Task: estimate the ωB97X-D3(BJ) result for gaseous IrCl3(OH) (name: trichloro(hydroxo)iridium).
Answer: θ_max(Cl–Ir–O) 178 °